An O atom (bonded to 2 Ga and 1 Zn; 3.50 Å from the defect) at an O vacancy holding one H (charge +1; as H on metal; the missing O was bonded to 1 In and 3 Zn; nearest metals Zn at 1.8 Å, Zn at 2.0 Å, In at 2.2 Å, Zn at 2.6 Å and Ga at 3.3 Å) in amorphous InGaZnO₄ (a-InGaZnO₄) was studied in LAK on r2SCAN geometries (remark: such values missed their lab check; a learned potential made the glass), where its nuclear quadrupole coupling constant C_Q of ¹⁷O equals 4.92 MHz.